DFT results

When the band of the Si-O stretch of O bonded to Hf and Si (mixed with the Hf-O stretch of O bonded to Hf and Si; one mode per cell) at the reacting site after the step O-Hf(OMe)3* + H2O → O-Hf(OH)(OMe)2* + MeOH (earlier: Hf(OMe)4 monomer binds at O-H and loses OMe as MeOH) on alpha-cristobalite SiO2 (101) surface carrying 4.9 × 10¹⁴ single silanols/cm² (1.6 nm² cell) is calculated with GGA-PBEsol (remark: not checked against measurements; the product may have lower forms), the integrated IR absorption intensity per cell, polarised along the surface normal is 380 km/mol. We ran DD-RSH-CAM on Au_Zn in magnesium zinc selenide MgZn3Se4 (No. 215) (an ordered alloy) (remark: a lower state may be missing; a further charge may be stable; this method missed its lab check) and found that its maximum stable charge state is 1 e and its lowest stable charge state is -1 e. When the Ga_Al-N_O complex in theta-Al2O3 (in its lowest form at each charge) is calculated with HSE (remark: the supercell may bias an open shell's anisotropy; not checked against measurements), the ε(+1/0) − E_VBM at ΔV/V = -1.5% (hydrostatic) is 1.318 eV, the ε(+1/0) − E_VBM at ΔV/V = +1.5% (hydrostatic) is 1.365 eV, the (+1/0) charge transition level above the VBM at -2% biaxial strain in the (001) plane is 1.034 eV, the (+1/0) charge transition level above the VBM at +2% biaxial strain in the (001) plane is 1.606 eV, the ε(+1/0) − E_VBM under [100] uniaxial stress at -1% strain is 1.236 eV and the ε(+1/0) − E_VBM under [100] uniaxial stress at +1% strain is 1.443 eV. When an orthorhombic (Pca2_1) Hf0.5Zr0.5O2(001) ferroelectric capacitor with Mo(110) electrodes at zero bias (8 cation planes thick, ordered alloy, bcc Mo strained to fit the film, abrupt single-domain model, polarization counted from cubic fluorite, with Ti in place of the metal of the electrode's first plane at its top interface) is calculated with PBEsol on r²SCAN+rVV10 geometries (remark: not checked against measurements; a band edge is near the Fermi level in r2SCAN+rVV10, so carriers may spill into the film; electrons in the film probably pin an interface's barrier), the polarisation-induced change in mean electron barrier Δφ_n (both interfaces, up state minus down state) is -0.39 eV. We ran DD-RSH-CAM + a hydrogenic model with r²SCAN's band mass on Cu_i in galena (PbS) (No. 225) (remark: a lower state may be missing; spin-orbit coupling matters here, and is left out; less sure for a partly filled d or f shell; this method missed its lab check) and found that its donor level (+/0) above E_v is 0.59 eV and its donor level (+/0) below E_c is 0.00 eV. When PbS (Fm-3m) is measured, the defect level below the conduction band is 0.02 eV (for Cu, donor, interstitial, Hall effect). When the reaction Si2H6* → SiH3SiH2* + H* on Si-terminated PtSi(011) (axes b < a < c) precovered with 17.7 Pt per nm² (1.58 nm² cell) is calculated with RPBE//rev-vdW-DF2 (remark: a pose with a barely broken bond is lower; an adsorbed state may be short-lived; no saddle, as the path falls straight to the products; a reactant or product has no intact minimum), the highest energy on the proposed pathway, referenced to products adsorbed on separate slabs is 1.60 eV. When F_O in wurtzite BeO (No. 186) (net spin 0 μB at charge +1 and 1 μB at charge 0) is calculated with HISS (remark: one charge is never the lowest (negative U); from an extrapolated curve; such values missed their lab check), the relaxation energy in charge state 0, from the equilibrium geometry of charge state +1 is 2.46 eV and the mean number of phonons emitted (Huang–Rhys factor) on relaxing in charge state 0 from the charge +1 geometry is 41. When antipolar orthorhombic (Pbca) Hf0.5Zr0.5O2 with Ba on 3.12% of the cation sites and compensating vacancies on 1.56% of the O sites (clamped to the polar phase's (001) plane at -3% biaxial strain, in its own lowest orientation, one quasi-random Zr16Hf15BaO63 cell) is calculated with r²SCAN+rVV10 (remark: not checked against measurements), the relative energy (polar Pca2_1 film = 0) is -88.4 meV per formula unit. When an In atom (neighbours O at 2.05, 2.08, 2.18 and 2.24 Å; H at 2.23 Å; nearest metal In at 3.13 Å; 1.89 Å from the defect) at an O vacancy with one H 3.6 Å away (charge 0; as H on metal; the missing O was bonded to 1 In, 1 Ga and 1 Zn; the metals nearest to the vacant site are In at 1.9 Å, In at 2.0 Å, In at 2.1 Å, In at 3.3 Å and In at 3.8 Å) in amorphous phase of In-Ga-Zn-O with 2:1:2 cation stoichiometry is calculated with LAK on r²SCAN geometries (remark: not checked against measurements; a learned potential made the glass; the isotropic part lacks core polarization; this form is never the stable one in HSE06), the isotropic hyperfine interaction with the indium-115 nucleus is 717 MHz, the ¹¹⁵In A-tensor principal value (smallest by absolute value) is 653 MHz, the principal ¹¹⁵In hyperfine coupling constant of intermediate magnitude is 665 MHz and the largest-magnitude principal value of the ¹¹⁵In hyperfine tensor is 835 MHz. We ran r²SCAN on a Ga atom (bonded to 4 O; 3.96 Å from the defect) at an O vacancy holding one H (charge +1; as H on metal; the missing O was bonded to 3 Ga; nearest metals Ga at 1.8 Å, Ga at 2.3 Å, Ga at 3.1 Å, Zn at 3.1 Å and Ga at 3.5 Å) in amorphous Ga-Zn oxide (Ga:Zn = 5:1) (remark: not checked against measurements; a learned potential made the glass; without the cell's charged background, about 0.2 eV higher per unit of positive charge; with the core hole its sign may differ) and found that its initial-state chemical shift of the Ga 1s binding energy from its mean in the defect-free film is 0.38 eV and its initial-state gallium 1s core-electron binding energy minus that of the same atom without the defect is 0.31 eV. We ran LAK with a full core hole on r²SCAN geometries on an O atom (neighbours Zn at 1.95 Å (which has 4 O), Zn at 1.96 Å (4 O), Zn at 2.06 Å (4 O), Zn at 2.10 Å (4 O)) in amorphous indium-zinc oxide (1:5 In:Zn) (defect-free, quenched sample 2, 1 eV broadening, energy scale calibrated to ZnO's measured peak) (remark: such values missed their lab check; a learned potential made the glass) and found that its O K-edge onset energy (σ = 0.25 Mb) is 532.03 eV, its center of gravity of the O K-edge absorption from 528 to 548 eV is 538.31 eV, its energy of the 1st of 4 peaks in the oxygen K-edge X-ray absorption spectrum is 534.5 eV, its O K-edge photoabsorption peak location (no. 2 of 4) is 536.8 eV, its O K-edge photoabsorption peak location (no. 3 of 4) is 543.8 eV and its energy position of peak 4 of 4 in the O K-edge X-ray absorption near-edge structure is 546.7 eV. When the Ru_Cu–Ti_Cu defect pair in Cu (No. 225) (108-site supercell) is calculated with r²SCAN (remark: not checked against measurements; the interaction reaches far, so further shells and periodic images may matter; only an order of magnitude, with no vibrational entropy), the log₁₀ K_eq for the pairing reaction X + Y ⇌ XY at 100 °C (dilute limit, concentrations normalized per host atom) is 12.0 and the log₁₀ K_eq for the pairing reaction X + Y ⇌ XY at 400 °C (dilute limit, concentrations normalized per host atom) is 7.1.